Computed values

compound & space group & method & ΔE$_{mix}$ vs. C2/m SrSb$_3$ and C2/m SrAs$_3$ [meV atom⁻¹] \\
\hline
Sr2SbAs5 & Cm & vdW-DF2 & 1.646 \\